First-principles data

DFT-PBEsol predicts that the (100) surface of Cs2SbOF5 [I4mm] (9.5 Å film) has an E_surf of 0.11 J/m².